Calculated properties

r2SCAN meta-GGA predicts that V substituting for Co in TiCo (Pm-3m) (1 in 16) has a mean density of states in a window of roughly ±0.4 eV centred on EF of 0.655 states/eV per atom, a near-EF spin polarization of 57.40 % and a largest single-site spin moment (m_max) of 1.303 μ_B.
GGA-PBEsol predicts that cobalt at the iron position (CoFe) in FeNb6Sn (#200) (1 in 4) has a mean density of states in a window of roughly ±0.4 eV centred on EF of 1.019 states/eV per atom, a near-EF spin polarization of 13.29 % and a largest single-site spin moment (m_max) of 1.165 μ_B.
HSE06 hybrid DFT predicts that a neutral In-on-Ag antisite in Au3Ag2In (Pmmn) (24-atom cell) has a mean density of states in a window of roughly ±0.4 eV centred on EF of 0.247 states/eV per atom.
r²SCAN+D3(BJ)+SOC predicts that AsBi2Zr6 (#157) has a mean density of states in a window of roughly ±0.4 eV centred on EF of 0.758 states/eV per atom.
r2SCAN meta-GGA gives iron at the nickel position (FeNi) in NiRh2Ti (#123) (1 in 8) (remark: doubtful) a mean density of states in a window of roughly ±0.4 eV centred on EF of 0.762 states/eV per atom, a near-EF spin polarization of 3.33 %, a net spin magnetisation per cell of 0.425 μ_B and a largest single-site spin moment (m_max) of 3.262 μ_B.
GGA-PBEsol gives Al4CaMg (#216) a mean density of states in a window of roughly ±0.4 eV centred on EF of 0.489 states/eV per atom, a GH of 26.43 GPa, a Young's modulus E in the Hill approximation of 69.30 GPa, a single-crystal elastic constant C11 of 102.5 GPa, a single-crystal elastic constant C12 of 40.27 GPa and a single-crystal elastic constant C44 of 23.70 GPa.
r2SCAN meta-GGA gives a neutral palladium self-interstitial (Pd_{i}) in HfPd5Zn (#123) (28-atom cell) a mean density of states in a window of roughly ±0.4 eV centred on EF of 0.455 states/eV per atom.
HSE06 hybrid DFT gives neutral nickel on the iron site (NiFe) (site 2 of 6) in CoFe6Ni4Pt (#8) (36-atom cell) (remark: doubtful: the cells may be in different spin or electronic states, so their differences needn't come from the stated change) a mean density of states in a window of roughly ±0.4 eV centred on EF of 0.324 states/eV per atom, a near-EF spin polarization of -32.59 %, a net spin magnetisation per cell of 69.38 μ_B and a largest single-site spin moment (m_max) of 3.407 μ_B.